Computed values

Q: What does DFT-PBEsol give for the (1 1 0) surface plane of Au2HoIn (space group Fm-3m) (4.9 Å film)?
A: The magnetic moment is 0.87 μB/atom.

Task: estimate the HISS result for Hg2MgMnTe4 (space group P-4m2).
Answer: magnetic moment 0.62 μB/atom

Task: estimate the DFT (r2SCAN) result for the (1 1 0) surface plane of Al4Co5Fe (space group P4/mmm) (8.0 Å film).
Answer: magnetic moment 0.70 μB/atom

Task: estimate the hybrid DFT (HSE06) result for CoIr2Pt (space group P4mm) (remark: doubtful).
Answer: magnetic moment 0.47 μB/atom

Q: What does hybrid DFT (HSE06) give for the (110) surface of Mn2AlSi (space group P4/mmm) (4.1 Å film)?
A: The magnetic moment is 1.78 μB/atom.

Q: What does r2SCAN+D3(BJ) give for a free-standing 2D crystal of Te6VZr2 (space group C2/m) (1 layer)?
A: The magnetic moment is 0.19 μB/atom.

Q: What does DFT (r2SCAN) give for Al6CrTi (space group P4/mmm)?
A: The magnetic moment is 0.29 μB/atom.

Q: What does DFT-PBEsol give for Al3CoPtRh (space group P4mm)?
A: The magnetic moment is 0.11 μB/atom.

Task: estimate the DFT (LDA) result for FeAl (space group Imma).
Answer: magnetic moment 0.84 μB/atom

Task: estimate the PBEsol+SOC result for CoNi3 (space group P6_3/mmc).
Answer: magnetic moment 0.90 μB/atom
In experiments on Co0.25Ni0.75 (alloy, fcc, Fm-3m), the saturation moment per atom is 0.876 μB (298 K).

Q: What does optB88-vdW give for the (0 1 0) surface plane of CrFe2Rh3 (space group Cmmm) (11.2 Å film) (remark: doubtful)?
A: The magnetic moment is 1.12 μB/atom.

Q: What does DFT-PBEsol give for the (1 1 0) surface plane of Fe3ScTi2 (space group P4/mmm) (12.5 Å film)?
A: The magnetic moment is 0.23 μB/atom.